Simulation summary

- Fe₂NiCl₈ (C2/m): r2SCAN+U+rVV10 shifted to the HSE06 gap onset of direct absorption at 1 per μm 3.39 eV, calculated onset above band gap 0.08 eV, onset of direct absorption at 10 per μm 3.54 eV, direct absorption at 589 nm 0.00 per μm, efficiency of an ideal solar cell 0.5 μm thick by direct absorption 1.8 %
- NbAlCl₈ (Cmcm): r2SCAN+rVV10 shifted to the HSE06 gap onset of direct absorption at 1 per μm 3.43 eV, calculated onset above band gap 0.17 eV, onset of direct absorption at 10 per μm 3.72 eV, direct absorption at 589 nm 0.00 per μm, efficiency of an ideal solar cell 0.5 μm thick by direct absorption 1.7 %
- CrLiGe₂O₆ (C2/c): r2SCAN+U shifted to the HSE06 gap onset of direct absorption at 1 per μm 4.75 eV, calculated onset above band gap 0.17 eV, onset of direct absorption at 10 per μm 6.26 eV, direct absorption at 589 nm 0.00 per μm, efficiency of an ideal solar cell 0.5 μm thick by direct absorption 0.0 %
- IrZnAgF₆ (P3̄1c): r2SCAN shifted to the HSE06 gap onset of direct absorption at 1 per μm 4.29 eV, calculated onset above band gap 0.73 eV, onset of direct absorption at 10 per μm 5.20 eV, direct absorption at 589 nm 0.00 per μm, efficiency of an ideal solar cell 0.5 μm thick by direct absorption 0.0 %
- PuCa₃O₆ (R3̄): r2SCAN shifted to the HSE06 gap onset of direct absorption at 1 per μm 2.96 eV, calculated onset above band gap 0.11 eV, onset of direct absorption at 10 per μm 4.37 eV, direct absorption at 589 nm 0.00 per μm, efficiency of an ideal solar cell 0.5 μm thick by direct absorption 2.9 %
- Nb2Si2O8(SO4) (Cc): r2SCAN shifted to the HSE06 gap onset of direct absorption at 1 per μm 4.93 eV, calculated onset above band gap 0.08 eV, onset of direct absorption at 10 per μm 5.33 eV, direct absorption at 589 nm 0.00 per μm, efficiency of an ideal solar cell 0.5 μm thick by direct absorption 0.0 %
- C₉H₉F₃N₂O₃S (P2₁): r2SCAN+rVV10 shifted to the HSE06 gap onset of direct absorption at 1 per μm 4.57 eV, calculated onset above band gap 0.01 eV, onset of direct absorption at 10 per μm 4.58 eV, direct absorption at 589 nm 0.00 per μm, efficiency of an ideal solar cell 0.5 μm thick by direct absorption 0.0 %
- SrCsSbCl₆ (P312): r2SCAN+rVV10 shifted to the HSE06 gap onset of direct absorption at 1 per μm 4.40 eV, calculated onset above band gap 0.02 eV, onset of direct absorption at 10 per μm 4.48 eV, direct absorption at 589 nm 0.00 per μm, efficiency of an ideal solar cell 0.5 μm thick by direct absorption 0.0 %
- Cs₂O₂F₆ (P1): r2SCAN shifted to the HSE06 gap onset of direct absorption at 1 per μm 2.85 eV, calculated onset above band gap 0.01 eV, onset of direct absorption at 10 per μm 2.96 eV, direct absorption at 589 nm 0.00 per μm, efficiency of an ideal solar cell 0.5 μm thick by direct absorption 6.3 %
- UCa₂Cs₃S₆ (C2/m): r2SCAN+rVV10 shifted to the HSE06 gap onset of direct absorption at 1 per μm 3.69 eV, calculated onset above band gap 0.80 eV, onset of direct absorption at 10 per μm 3.87 eV, direct absorption at 589 nm 0.00 per μm, efficiency of an ideal solar cell 0.5 μm thick by direct absorption 1.1 %
- MnCrTiP₃O₁₂ (R3c): r2SCAN+U shifted to the HSE06 gap onset of direct absorption at 1 per μm 3.93 eV, calculated onset above band gap 0.14 eV, onset of direct absorption at 10 per μm 4.34 eV, direct absorption at 589 nm 0.00 per μm, efficiency of an ideal solar cell 0.5 μm thick by direct absorption 0.1 %
- C₄H₄Br₂CuN₈O₆ (P2₁/c): r2SCAN+rVV10 shifted to the HSE06 gap onset of direct absorption at 1 per μm 3.68 eV, calculated onset above band gap 0.02 eV, onset of direct absorption at 10 per μm 5.20 eV, direct absorption at 589 nm 0.00 per μm, efficiency of an ideal solar cell 0.5 μm thick by direct absorption 0.5 %
- C2H8N4O6Zn (P-1): r2SCAN+rVV10 shifted to the HSE06 gap onset of direct absorption at 1 per μm 5.93 eV, calculated onset above band gap 0.06 eV, onset of direct absorption at 10 per μm 6.53 eV, direct absorption at 589 nm 0.00 per μm, efficiency of an ideal solar cell 0.5 μm thick by direct absorption 0.0 %
- CrCmO₄Cl (C2/m): r2SCAN shifted to the HSE06 gap onset of direct absorption at 1 per μm 2.93 eV, calculated onset above band gap 0.30 eV, onset of direct absorption at 10 per μm 3.34 eV, direct absorption at 589 nm 0.00 per μm, efficiency of an ideal solar cell 0.5 μm thick by direct absorption 4.6 %
- PrKSiSe₄ (P2₁): r2SCAN+rVV10 shifted to the HSE06 gap (remark: 4f levels left out) onset of direct absorption at 1 per μm 3.21 eV, calculated onset above band gap 0.28 eV, onset of direct absorption at 10 per μm 3.68 eV, direct absorption at 589 nm 0.00 per μm, efficiency of an ideal solar cell 0.5 μm thick by direct absorption 2.7 %
- V₂InYO₈ (I4̄m2): r2SCAN shifted to the HSE06 gap onset of direct absorption at 1 per μm 4.46 eV, calculated onset above band gap 0.29 eV, onset of direct absorption at 10 per μm 4.81 eV, direct absorption at 589 nm 0.00 per μm, efficiency of an ideal solar cell 0.5 μm thick by direct absorption 0.0 %
- PdK₃HS₂O₆Cl₂ (Cmc2₁): r2SCAN shifted to the HSE06 gap onset of direct absorption at 1 per μm 3.81 eV, calculated onset above band gap 0.14 eV, onset of direct absorption at 10 per μm 3.95 eV, direct absorption at 589 nm 0.00 per μm, efficiency of an ideal solar cell 0.5 μm thick by direct absorption 0.3 %
- Ca₂AtBr₃ (R3̄m): r2SCAN shifted to the HSE06 gap + SOC onset of direct absorption at 1 per μm 4.22 eV, calculated onset above band gap 0.16 eV, onset of direct absorption at 10 per μm 4.84 eV, direct absorption at 589 nm 0.00 per μm, efficiency of an ideal solar cell 0.5 μm thick by direct absorption 0.0 %
- RbScP2S6 (Fdd2): r2SCAN+rVV10 shifted to the HSE06 gap onset of direct absorption at 1 per μm 3.66 eV, calculated onset above band gap 0.00 eV, onset of direct absorption at 10 per μm 3.69 eV, direct absorption at 589 nm 0.00 per μm, efficiency of an ideal solar cell 0.5 μm thick by direct absorption 0.7 %
- C₂₆H₃₆Cd₂N₂S₆ (P1̄): r2SCAN+rVV10 shifted to the HSE06 gap onset of direct absorption at 1 per μm 3.58 eV, calculated onset above band gap 0.01 eV, onset of direct absorption at 10 per μm 4.01 eV, direct absorption at 589 nm 0.00 per μm, efficiency of an ideal solar cell 0.5 μm thick by direct absorption 0.9 %
- zinc selenite (ZnSeO₃) (C2/m): r2SCAN+rVV10 shifted to the HSE06 gap onset of direct absorption at 1 per μm 4.82 eV, calculated onset above band gap 0.34 eV, onset of direct absorption at 10 per μm 5.30 eV, direct absorption at 589 nm 0.00 per μm, efficiency of an ideal solar cell 0.5 μm thick by direct absorption 0.0 %
- cobalt borate phosphate (Co₃(BO₃)(PO₄)) (Cm): r2SCAN+U shifted to the HSE06 gap onset of direct absorption at 1 per μm 4.76 eV, calculated onset above band gap 0.17 eV, onset of direct absorption at 10 per μm 5.82 eV, direct absorption at 589 nm 0.00 per μm, efficiency of an ideal solar cell 0.5 μm thick by direct absorption 0.0 %
- CrK₃O₃F₃ (R3): r2SCAN shifted to the HSE06 gap onset of direct absorption at 1 per μm 4.11 eV, calculated onset above band gap 0.10 eV, onset of direct absorption at 10 per μm 4.17 eV, direct absorption at 589 nm 0.00 per μm, efficiency of an ideal solar cell 0.5 μm thick by direct absorption 0.0 %
- Ba₃Al₂P₄O₁₆ (P1̄): r2SCAN shifted to the HSE06 gap onset of direct absorption at 1 per μm 7.79 eV, calculated onset above band gap 0.88 eV, onset of direct absorption at 10 per μm 8.58 eV, direct absorption at 589 nm 0.00 per μm, efficiency of an ideal solar cell 0.5 μm thick by direct absorption 0.0 %